Al<sub>2</sub>WAs<sub>4</sub> in P2<sub>1</sub> / r2SCAN+rVV10 / total magnetic moment per atom 0.0 μB per atom
CrCu<sub>2</sub>O<sub>5</sub> in I4<sub>1</sub>/a / r2SCAN / theoretical band gap 0.7 eV
MoZrAlS<sub>5</sub> in R3m, non-spin-polarized / r2SCAN+rVV10 / average volume per atom 20 Å^3/atom
InZn<sub>2</sub>AgSe<sub>4</sub> in P3m1 / r2SCAN+rVV10 / ρ 6.18 g cm⁻³ / energy above the convex hull of competing phases 35 meV per atom / cohesion energy 3.13 eV/atom
VSe5 in Cmcm / r2SCAN+rVV10 / total magnetic moment per atom 0.0 μB per atom
Ga<sub>6</sub>Co<sub>7</sub>Cr<sub>3</sub> in P-4m2 / r2SCAN / G-modulus 83 GPa / elastic modulus 213 GPa
CrHf3N5 in P-1 / r2SCAN / max. atomic moment 2.39 μ_B / magnetic polarization J 0.00 T / min(E<sub>non</sub>-FM) − E<sub>FM</sub> -33 meV per magnetic atom
In<sub>2</sub>Cu<sub>3</sub>Sb<sub>4</sub> in C2/m / r2SCAN+rVV10 / average volume per atom 23 Å^3/atom
Co<sub>2</sub>Nb<sub>2</sub>BaAs<sub>4</sub> in Imma / r2SCAN / max. atomic moment 1.33 μ_B / magnetic polarization J 0.00 T / magnitude of the spin polarization at the Fermi level 0.00 % / min(E<sub>non</sub>-FM) − E<sub>FM</sub> -5 meV per magnetic atom
V5Mn4Al2Si in P-3m1, double counting: fixed, bands: r2scan, kelvin: 600 / r2SCAN+DMFT at 600 K with a fixed double counting, paramagnetic / gap in the paramagnetic DMFT spectral function 0.0 eV / largest long-lived local moment of the paramagnet along a single axis from dynamical mean-field theory 0.83 μ_B / maximum DMFT instantaneous local moment √⟨m_z²⟩ 2.16 μ_B
FeBSe<sub>3</sub> in C2/m / r2SCAN+rVV10 / ρ 5.49 g cm⁻³ / energy above the convex hull of competing phases 63 meV per atom / cohesion energy 4.10 eV/atom / density of states at the Fermi level 0.09 per eV per atom
FeCuF<sub>6</sub> in R32 / r2SCAN+U / max. atomic moment 4.04 μ_B / magnetic polarization J 0.00 T / min(E<sub>non</sub>-FM) − E<sub>FM</sub> -176 meV per magnetic atom
Ba<sub>2</sub>Sr<sub>3</sub>B<sub>3</sub>O<sub>9</sub>Cl in Pnma / DD-RSH-CAM with spin-orbit coupling / theoretical band gap 7.5 eV
Co3NiAlSi3 in R3 / r2SCAN / ρ 6.61 g cm⁻³ / energy above the convex hull of competing phases 26 meV per atom / cohesion energy 5.06 eV/atom / density of states at the Fermi level 0.12 per eV per atom
NbSnO<sub>3</sub> in C2/c / r2SCAN+rVV10 / average volume per atom 14 Å^3/atom
Bi<sub>2</sub>Sn<sub>3</sub>Be<sub>7</sub> in P-3m1, non-spin-polarized / r2SCAN+rVV10 / ρ 6.00 g cm⁻³ / cohesion energy 3.38 eV/atom / density of states at the Fermi level 0.293 per eV per atom
SrBa<sub>3</sub>O<sub>3</sub> in P4/nmm / r2SCAN / average volume per atom 28 Å^3/atom
Sc2Rh4IrAlB2 in P4/mbm / r2SCAN / ρ 9.37 g cm⁻³ / energy above the convex hull of competing phases -1 meV per atom / cohesion energy 6.30 eV/atom / density of states at the Fermi level 0.22 per eV per atom
CdCs<sub>6</sub>Br<sub>6</sub>Cl<sub>2</sub> in Fm-3m / HSE06 / theoretical band gap 4.6 eV
Co<sub>2</sub>FeB in Cmcm / r2SCAN / total magnetic moment per atom 1.4 μB per atom
ThAgNTe in P4/nmm, (001) face / r2SCAN / surface energy γ 0.7 J m-2
PtInSi2 in P21/m / r2SCAN / heat of formation -0.4 eV/atom
PNO<sub>5</sub> in P2<sub>1</sub>2<sub>1</sub>2<sub>1</sub> / r2SCAN+rVV10 / heat of formation -1.2 eV/atom
PdCa<sub>4</sub>O<sub>6</sub> in R-3c / r2SCAN / average volume per atom 13 Å^3/atom